{"compound": "Co3La2Si5", "space_group": "Ibam", "method": "DFT-r2SCAN", "shear modulus [GPa]": 73, "Young's modulus [GPa]": 183}
{"compound": "PbGe2O6", "space_group": "P-31m", "method": "DFT-r2SCAN", "shear modulus [GPa]": 98, "Young's modulus [GPa]": 251}